Simulation summary

Rh₆B₂Sn₅ in P6̄2m by rSCAN => density of states within about 0.4 eV of the Fermi energy 0.283 states/eV per atom
δ-MoN in P6₃mc, (0001) in-plane biaxial strain of -1% by PBEsol => density of states within about 0.4 eV of the Fermi energy 0.413 states/eV per atom, strain energy Es 4.630 meV atom⁻¹, ⟨σ∥⟩ (tension positive) -6.653 GPa
Hf₂Ti₃VN₆ in Cm, +0.5% strain applied along the [001] axis by PBEsol => density of states within about 0.4 eV of the Fermi energy 0.405 states/eV per atom, strain energy Es 0.315 meV atom⁻¹, uniaxial tensile stress (negative in compression) 2.127 GPa
Sn₅SbAs₆ in Cm by rev-vdW-DF2 => density of states within about 0.4 eV of the Fermi energy 0.417 states/eV per atom
Nb₃W₃C₅ in Cm, +2.4% strain along the [100] axis, no transverse cell relaxation by PW91 => density of states within about 0.4 eV of the Fermi energy 0.418 states/eV per atom
HfNiSi₄ in P2/c by PW91 => density of states within about 0.4 eV of the Fermi energy 0.314 states/eV per atom
Nb₃WNi₄Si₄ in Pm, (001) in-plane biaxial strain of -2.4% by LDA => density of states within about 0.4 eV of the Fermi energy 0.582 states/eV per atom, strain energy Es 19.13 meV atom⁻¹, ⟨σ∥⟩ (tension positive) -10.17 GPa
Nb₂CN in R3̄m by r2SCAN => density of states within about 0.4 eV of the Fermi energy 0.295 states/eV per atom, total-energy difference E − E(ordered Imma) -21.92 meV atom⁻¹
CdCuO₂ in P3m1 by PBEsol => density of states within about 0.4 eV of the Fermi energy 0.433 states/eV per atom, degree of spin polarisation around EF -2.33 %, largest atomic spin magnetic moment 0.524 μB
FeSbS₄ in Cmmm by LDA (remark: doubtful: the average over energy may be far from the value at the Fermi level itself, and can even change the other way) => density of states within about 0.4 eV of the Fermi energy 0.769 states/eV per atom
V₂S₃Te in Imm2, using the Mo₂S₃Te cell parameters by r²SCAN+rVV10 => density of states within about 0.4 eV of the Fermi energy 0.352 states/eV per atom, degree of spin polarisation around EF -32.03 %, largest atomic spin magnetic moment 1.135 μB
InCu₃O₂ in Pmma, under an applied pressure of 4 GPa by PBE+D3(BJ) => density of states within about 0.4 eV of the Fermi energy 0.165 states/eV per atom
RuZrMo₄N₆ in P3m1 by r2SCAN => density of states within about 0.4 eV of the Fermi energy 0.519 states/eV per atom
Ti₃SiSe₈ in C2/m, (100) in-plane biaxial strain of -0.8% by PBEsol => density of states within about 0.4 eV of the Fermi energy 0.354 states/eV per atom, strain energy Es 1.072 meV atom⁻¹, ⟨σ∥⟩ (tension positive) -1.027 GPa
Ti₂NbVSi₈ in C222, +4.5% shear deformation between [010] and [100] by PBE => density of states within about 0.4 eV of the Fermi energy 0.317 states/eV per atom
Ti₃W₃Al₂C₄ in P3̄m1 by PBEsol => density of states within about 0.4 eV of the Fermi energy 0.343 states/eV per atom